Computed values

α-quartz SiO2(0001) with 9.7 F per nm², surface Si atom (bonded to 4 O; 3.0 Å below the surface's top heavy atom; one of 7 alike) by PBEsol ΔSCF on r2SCAN+rVV10 geometries (remark: its lab check passed, but had no case like this) => Si 2p3/2 BE (vs. E$_{vac}$, one-point calibration to experiment) 109.51 eV, Si 2p3/2 chemical shift referenced to the substrate's own Si 2p3/2 line 0.11 eV